Task: estimate the MGGAC result for Mg₂Sc₂Au₄B in I4/mmm (in the Mg₂Sc₂Ir₄B lattice).
Answer: density of states within about 0.2 eV of the Fermi level 0.499 states/eV per atom

Task: estimate the HSE06 result for LaRh₂B₂C in I4/mmm (in the LaRh₂B₂N lattice).
Answer: density of states within about 0.2 eV of the Fermi level 0.251 states/eV per atom